DFT results

r2SCAN+rVV10 with HSE06 band edges gives Mg on La's site in CaLaAgTe3 in P21/m a (-1/0) defect level above the top of the valence band of 0.03 eV and a (-1/0) defect level below the bottom of the conduction band of 1.22 eV. DD-RSH-CAM predicts that interstitial H in BaTeO3 in P21/m has a (-1/+1) defect level above the top of the valence band of 4.20 eV and a (-1/+1) defect level below the bottom of the conduction band of 0.88 eV. r2SCAN with HSE06 band edges predicts that O vacancy in SrC2O2N2 in R3c (site 18b at 0.17 0.42 0.54) (remark: further charges may be stable) has a (-2/-1) defect level above the top of the valence band of 5.06 eV and a (-2/-1) defect level below the bottom of the conduction band of 0.32 eV. hybrid DFT (HSE06) predicts that the O vacancy (V(O)) in Li₅TlO₄ in P4₂/nmc, no. 137 (8g site at (0.25, 0.64, 0.02)) (remark: further charges may be stable) has a (+1/+2) defect level above the top of the valence band of 1.35 eV, a (+1/+2) defect level below the bottom of the conduction band of 1.95 eV, a (0/+1) defect level above the top of the valence band of 1.61 eV and a (0/+1) defect level below the bottom of the conduction band of 1.69 eV. hybrid DFT (HSE06) gives the Y–Si complex (Y(Ge)–Si(Ge)) in α-quartz germanium oxide in P3₁21, no. 152 (remark: Si_Ge–Y_Ge can rearrange into a lower defect; the host may rearrange around Si_Ge–Y_Ge(+1)) a (0/+1) defect level above the top of the valence band of 1.11 eV and a (0/+1) defect level below the bottom of the conduction band of 4.36 eV. r2SCAN+rVV10 with HSE06 band edges gives Cr on Tb's site in BaTb2S4 in Pnma (site 4c at 0.08 0.25 0.9) (remark: further charges may be stable; 4f levels left out) a (-1/0) defect level above the top of the valence band of 2.36 eV and a (-1/0) defect level below the bottom of the conduction band of 0.22 eV. hybrid DFT (HSE06) gives interstitial Sr (Srᵢ) in ordered Ba₀.₂₅Sr₀.₇₅O in Cmmm, no. 65 (remark: further charges may be stable) a (+1/+2) defect level above the top of the valence band of 3.76 eV and a (+1/+2) defect level below the bottom of the conduction band of 0.41 eV. PBE0 predicts that the vacancy–C complex (V(Si)–C(Si)) in beta-silicon nitride (remark: the host may rearrange around C_Si–v_Si(-1); C_Si–v_Si can rearrange into a lower defect) has a (-1/0) defect level above the top of the valence band of 1.95 eV. DFT (r2SCAN) gives Al on Zr's site next to Ti on Hf's site in HfZrO4 in Pc (an ordered alloy) (remark: the host may rearrange around Al_Zr–Ti_Hf(+1); the host may rearrange around Al_Zr–Ti_Hf(+2)) a (+1/+2) defect level above the top of the valence band of -0.20 eV. hybrid DFT (HSE06) gives Ho on Ba's site in Ba3Sn2O7 in I4/mmm (site 4e at 0 0 0.19) (remark: 4f levels left out) a (0/+1) defect level above the top of the valence band of 3.52 eV and a (0/+1) defect level below the bottom of the conduction band of 0.02 eV. r2SCAN+rVV10 with HSE06 band edges predicts that As on Se's site in BiAl2Se4 in P4/nnc (remark: further charges may be stable) has a (-1/0) defect level above the top of the valence band of 0.94 eV and a (-1/0) defect level below the bottom of the conduction band of 2.08 eV. DD-RSH-CAM predicts that Zr on Ba's site in Ba7Zr(BO3)6 in R-3 (site 3a at 0 0 0) (remark: further charges may be stable) has a (+1/+2) defect level above the top of the valence band of 6.21 eV, a (+1/+2) defect level below the bottom of the conduction band of 1.62 eV, a (0/+1) defect level above the top of the valence band of 7.12 eV and a (0/+1) defect level below the bottom of the conduction band of 0.71 eV.